Simulation summary

Formula, Theory, Remark, Result
tetragonal Ni2B(110)/cubic TiN(100) stack, r2SCAN+rVV10, -, work of separation 2.83 J/m²; shortest distance across 1.96 Å; contact potential 1.93 eV
hexagonal Sr(0001)/orthorhombic Y3Ge4(001) stack, r2SCAN+rVV10, -, work of separation 1.62 J/m²; shortest distance across 3.04 Å; contact potential -1.69 eV
"tetragonal In(101)/hexagonal Cd(10-10) stack, coincidence cell 3", r2SCAN+rVV10, -, work of separation 1.07 J/m²; shortest distance across 3.00 Å; contact potential -0.0474 eV
monoclinic HfS3(001)/monoclinic AlNbO4(001) stack, r2SCAN+rVV10, -, work of separation 0.313 J/m²; shortest distance across 3.10 Å; interface dipole -0.189 eV
cubic MgTe2(110)/cubic Cu2O(110) stack, r2SCAN+rVV10, -, work of separation 1.30 J/m²; shortest distance across 1.97 Å; interface dipole 0.314 eV
cubic ThRh3(110)/orthorhombic LaYO3(100) stack, r2SCAN+rVV10, this method failed a lab check: work of separation, work of separation 2.25 J/m²
rhombohedral Mo3Te4(10-11)/orthorhombic ScAlN2(010) [wurtzite (10-10)] stack, r2SCAN+rVV10, this method failed a lab check: work of separation, work of separation 1.20 J/m²
cubic TaIr3(110)/cubic RuSi(110) stack, r2SCAN+rVV10, this method failed a lab check: work of separation, work of separation 5.16 J/m²